Computed values

zircon (ZrSiO$_4$), (v$_\text{O}$–F$_\text{O}$) defect complex, charge -2, spin 1/2, about Cs symmetry, nucleus: Si with 2 O at 1.73 Å and 1 Zr at 2.52 Å, 2.52 Å from the atom with the most spin / HSE06 hybrid DFT (remark: the isotropic part lacks core polarization) / weakest principal silicon-29 hyperfine coupling: 55.2 MHz / middle principal silicon-29 HFC value by magnitude: 88.1 MHz / largest-magnitude principal component of A(²⁹Si): 104 MHz